Calculated properties

At the r2SCAN level, ScMg3Pt4 (Pmma, no. 51) shows a ΔE_f of -1.02 eV/atom.

At the r2SCAN level, Nd4HgS2 (Cmcm, no. 63) shows a mean atomic volume of 27.9 Å³/atom.